{"formula": "HfRh2Zn", "sg": "No. 225", "xc": "rVV10", "electronic DOS in a window of about ±0.2 eV centered on the Fermi energy [states/eV per atom]": 0.254, "Fermi-surface average of v_F [10⁵ m/s]": 4.221}
{"formula": "Sr3Al2As4", "sg": "No. 15", "xc": "DD-PBE0", "theoretical direct gap E_g,dir [eV]": 1.816}
{"formula": "SrZnCdF6", "sg": "No. 149", "xc": "optB88-vdW", "electron effective mass [m₀]": 0.56}
{"formula": "ordered Ge0.5Si0.5C", "sg": "No. 115", "case": "at 4 GPa", "xc": "r2SCAN", "lattice parameter a [Å]": 3.137, "c [Å]": 4.429, "ρ [g/cm^3]": 4.751, "⟨d_NN⟩ [Å]": 1.903, "distance from silicon to the closest atom in its first coordination shell [Å]": 1.885, "largest Si–ligand distance in the first coordination shell [Å]": 1.885}
{"formula": "Mg2CdZnSe4", "sg": "No. 25", "xc": "vdW-DF3-opt1", "remark": "doubtful", "orientationally averaged effective hole mass (harmonic average) [m₀]": 0.370}
{"formula": "Sc2InAl2N5", "sg": "No. 107", "xc": "PET-OMAD-S (machine-learned potential)", "compression modulus [GPa]": 203}
{"formula": "Hg4ZnS5", "sg": "R3m", "xc": "PBEsol", "E_form [eV per atom]": -0.3}
{"formula": "MoTaAlC", "sg": "No. 187", "xc": "r2SCAN", "electronic DOS in a window of about ±0.2 eV centered on the Fermi energy [states/eV per atom]": 0.398}
{"formula": "BaPtSn3", "sg": "I4mm", "xc": "PBEsol", "remark": "without LO-TO splitting", "top zone-centre optical mode [1/cm]": 175}
{"formula": "Ti2Mo2Se5Te3", "sg": "No. 156", "case": "+2% biaxial strain in the (0001) plane", "xc": "r2SCAN+rVV10", "lattice parameter a [Å]": 3.548, "c [Å]": 26.50, "ρ [g/cm^3]": 6.124, "⟨d_NN⟩ [Å]": 2.613, "distance from molybdenum to the closest atom in its first coordination shell [Å]": 2.573, "largest Mo–ligand distance in the first coordination shell [Å]": 2.734}
{"formula": "LiScNiPb", "sg": "No. 216", "xc": "r2SCAN", "lowest optical phonon frequency at Γ (imaginary shown as negative) [1/cm]": 147.8, "birefringence (n_e − n_o)": 0.000}
{"formula": "WNbRuNi", "sg": "No. 47", "xc": "LDA", "remark": "doubtful: it includes the strain energy of another functional's geometry", "E_form [eV per atom]": -0.1}
{"formula": "SrAlZn2Ga", "sg": "Imm2", "xc": "PBEsol", "E_form [eV per atom]": -0.3}
{"formula": "Al4PAs2Sb", "sg": "R3m", "xc": "PBEsol", "remark": "doubtful", "average high-frequency dielectric constant": 10.03, "polarization-averaged long-wavelength refractive index": 3.167}
{"formula": "In2B3P5", "sg": "No. 44", "xc": "HSE06", "remark": "doubtful: it includes the strain energy of another functional's geometry", "E_form [eV per atom]": -0.1}
{"formula": "MgBr2", "sg": "No. 166", "measured": "MgBr2 (P-3m1): band gap = 8.2 eV", "xc": "HSEsol", "theoretical direct gap E_g,dir [eV]": 5.480}